With r2SCAN+D3(BJ)+SOC, we obtain for Si at the Ga position (site 1 of 3) in ordered In0.25Ga0.75As0.75Sb0.25 (R3m) (substituted fraction x = 1/12) an electronic density of states near the Fermi level (within about 0.4 eV) of 0.141 states/eV per atom. Calculations on Mg5CuNi2O8 (P4/mmm) with r²SCAN (remark: doubtful) yield an electronic density of states near the Fermi level (within about 0.4 eV) of 0.072 states/eV per atom, a spin polarization near EF of 68.76 % and a largest local magnetic moment (spin contribution) of 1.678 μ_B.